Na2La4Ta2S11O (P1), at 6 GPa by DFT-HSE06 → calculated E_g^dir 2.232 eV
BaFMgSb (P4/nmm, no. 129) by PET-MAD-S 1.6+D3(BJ) (machine-learned potential) → E_form -2.3 eV atom⁻¹
LaScAl2 (Fm-3m) by PET-OMAD-S (machine-learned potential) → speed of sound (longitudinal, polycrystalline) 4.646 km s⁻¹, S-wave velocity of the polycrystalline material 2.366 km s⁻¹, Debye temperature (elastic) 280.0 K
AgBaPdSr (Amm2, no. 38), -1% biaxial strain parallel to (001) by PET-OMat-S (machine-learned potential) → E(ε) − E(0) 1.009 meV per atom, average in-plane stress (tensile positive) -0.493 GPa
Si5C3 (R3m), +2% uniaxial strain along [0001] by MACE-MPA-0 (machine-learned potential) → cell volume per atom 12 Å3/atom
Rb4GaI5 (I4) by DFT-PBEsol → single-crystal elastic constant C13 3.30 GPa, single-crystal elastic constant C33 24.61 GPa, single-crystal elastic constant C44 2.66 GPa, ν_H 0.298, speed of sound (longitudinal, polycrystalline) 2.205 km s⁻¹, S-wave velocity of the polycrystalline material 1.183 km s⁻¹
AuCdNiSr (R3m, no. 160) by HSE12 → calculated band gap 0.0 eV
CaS (P6₃/mmc, no. 194) by PBEsol on HSE06 bands+SOC → directionally averaged electron mobility at room temperature 51.35 cm2/V·s, basal-plane electron mobility at room temperature 56.46 cm2/V·s, electron mobility along the c axis at room temperature 41.14 cm2/V·s, μ_n (∥ stress, 300 K) 56.46 cm2/V·s, average electron mobility perpendicular to the stress at room temperature 48.80 cm2/V·s